Calculated properties

crystal	case	theory	remark	C 1s core ionization energy (relative to the vacuum level of the surface with no adsorbate, calibrated using one experimental peak) [eV]
hydroxylated monoclinic ZrO2(-111), with 4.5 bridging OH per nm²	C atom (bonded to 2 N, and to Zr of the surface) of intact adsorbed 1,3-dimethylimidazol-2-ylidene, coverage 0.75 per nm²	PBEsol ΔSCF on r2SCAN+rVV10 geometries	its lab check passed, but had no case like this; a bond of the surface opens	290.49